DFT results

Calculations on the reaction O-Mg(C5H5)* + H2O → O-Mg(OH)* + CpH (co-reactant's ligand exchange; following O-H* + MgCp2 → O-Mg(C5H5)* + CpH; the grafted Mg is bonded to one O and one OH of the surface) on amorphous InGaZnO4 with 6.9 OH per nm² (1.16 nm² cell) with RPBE//r2SCAN+rVV10 (remark: r2SCAN+rVV10 missed its lab check on barriers; one patch of a glass that a learned potential made) yield an activation energy from the adsorbed state of 0.17 eV, a transition-state energy relative to the separated reactants of 0.12 eV, an E_b,rev referenced to the adsorbed products of 0.29 eV and an energetic span δE, max(E_j − E_i) with state j after state i, desorption included of 0.17 eV.
With r2SCAN-D4//ωB97X-D3(BJ), we obtain for BF3⁻ formation from gaseous BF3(NH3) by electron-induced dipolar dissociation with loss of NH3⁺ (remark: not checked against measurements) a thermochemical threshold E_th(0 K) of 11.19 eV.
With rev-vdW-DF2//r2SCAN+rVV10, we obtain for hexafluoroacetylacetone (enol) adsorbed on a-SiO2 with an OH site density of 4.1 sites/nm² (in-plane cell area 1.45 nm²) (remark: not checked against measurements; one patch of a glass that a learned potential made; the slab has a lower form) an energy of molecular adsorption, with negative values meaning bound of -0.80 eV.
With r2SCAN+rVV10, we obtain for a surface Mo atom (bonded to 10 Mo, and to C and S of the adsorbate; 0.2 Å above the adsorbate-free surface's top heavy atom) beside reacted thiophene (rearranged) on adsorbate-free Mo (110) facet (areal coverage of 0.89 per square nanometer) (remark: other products may be lower) a smallest bonded Mo–Mo distance of 2.70 Å, a largest bond length d(Mo–Mo) of 3.21 Å, a surface–adsorbate Mo–C bond length of 2.19 Å and a surface–adsorbate Mo–S bond length of 2.45 Å.